First-principles data

| Formula | Symmetry | Method | Magnetic moment [Bohr magnetons per atom] |
|---|---|---|---|
| GdHgTl | P63/mmc | GGA-PBE | 2.5 |